crystal & space group & system & functional & remark & result \\
\hline
ZrSn2Se4Te2 & P3m1 & +0.75% biaxial strain in the (0001) plane & DFT-LDA & - & theoretical energy gap 0.00 eV \\
NaGaIn2I6 & R-3, rhombohedral & - & DFT (PBEsol) & - & harmonic mean of the directional hole effective masses 1.798 m_e; arithmetic mean of the Voigt and Reuss shear moduli 3.49 GPa; E_VRH 9.60 GPa; c11 20.72 GPa; c12 13.35 GPa \\
GdTeCl & P4/nmm, tetragonal & - & WC & - & maximum site-projected spin moment 6.929 μB \\
ScGaAl2N4 & P-42m, tetragonal & - & PET-MAD-S 1.6 (machine-learned potential) & without LO-TO splitting & highest optical phonon frequency at Γ 727 1/cm \\
HfSnSi2CGe3 & Cm & - & DFT (r2SCAN) & - & mass per unit volume 6.012 g/cm³; avg. NN distance r_NN 2.230 Å; b-axis lattice constant 3.880 Å; cell length c 6.227 Å; ∠(a, c) of the conventional cell 97.74 degrees; mean radius of the first coordination shell around the hafnium site 2.205 Å \\
YAl3O6 & R3, rhombohedral & ε_[0001] = +1.5%, uniaxial & DFT (PBEsol) & - & frequency of the lowest Γ-point optical mode (negative values denote imaginary frequencies) 164.6 1/cm; orientationally averaged electronic relative permittivity ε_r,∞ 3.756; orientationally averaged refractive index in the long-wavelength limit 1.938; n_e − n_o -0.033 \\
AlB2P2As & Imm2 & +1% biaxial strain in the (100) plane, other dimensions held & DFT (r2SCAN) & - & theoretical energy gap 0.49 eV \\
Pt7Sb & Fm-3m, cubic & - & PET-OMat-S (machine-learned potential) & - & formation energy -0.12 eV per atom \\